Calculated properties

Crystal & Symmetry & Case & Method & Frequency of the lowest Γ-point optical mode (negative values denote imaginary frequencies) [cm^-1] \\
\hline
TiNbMo2 & C2/m & +4.5% shear strain between [001] and [010] & PET-OMat-S (machine-learned potential) & 150.7 \\